First-principles data

At the GGA-PBE level, Sr₃Hf₂SnO₉ (strontium hafnium tin oxide) (P4/mmm, #123) (7.5 GPa) shows a harmonic mean of the directional hole effective masses of 1.296 m0.

At the WC level, β-nickel diarsenide ((001)-plane biaxial strain: -1.6%) shows a density of states within about 0.2 eV of the Fermi energy of 0.380 states/eV per atom, an energy relative to the unstrained structure of 5.017 meV atom⁻¹ and an avg. in-plane stress (+ = tension) of -3.253 GPa.

At the GGA-PBEsol level, KRbVF₆ (potassium rubidium vanadium fluoride) (F4̄3m, #216) shows a computed energy gap of 0.00 eV.

According to DFT-LDA, cuprous tetrachloroaluminate (P2/m, #10) has a m_e* of 0.43 m0.

According to HSE06@PBE, Ba₂OCl₂ (Cmmm, #65) has a computed minimum direct energy gap of 4.716 eV.

At the rev-vdW-DF2 level, CrTaS₂Se₂ (P3m1, #156) (ε_biax = +1.5% in the (0001) plane, all other strains zero) shows a density of states within about 0.2 eV of the Fermi energy of 0.571 states/eV per atom, an energy relative to the unstrained structure of 5.683 meV atom⁻¹ and an avg. in-plane stress (+ = tension) of 3.148 GPa.

According to LAK, ordered Ge₀.₅Si₀.₅O₂ (Pmma, #51) (remark: doubtful: it includes the strain energy of another functional's geometry) has an E_form of -2.32 eV per atom.

At the GGA-PBE level, CdPtF₆ (cadmium platinum fluoride) (R3̄, #148) (remark: without LO-TO splitting) shows a highest phonon wavenumber at q = 0 (without LO–TO splitting) of 576 cm^-1.